DD-PBE0 on HSE06 geometries gives the Hᵢ–Se_As pair in gallium(III) arsenide (charge +1, spin 1/2, about C3v symmetry, nucleus: As with 4 Ga at 2.42 to 2.45 Å, 4.61 Å from the atom with the most spin, mean of 3 alike) (remark: this charge is never the stable one; the isotropic part lacks core polarization) a ⁷⁵As isotropic hyperfine coupling constant a_iso of 14.8 MHz and a ⁷⁵As anisotropic hyperfine constant b (A∥ = a + 2b) of 12.5 MHz.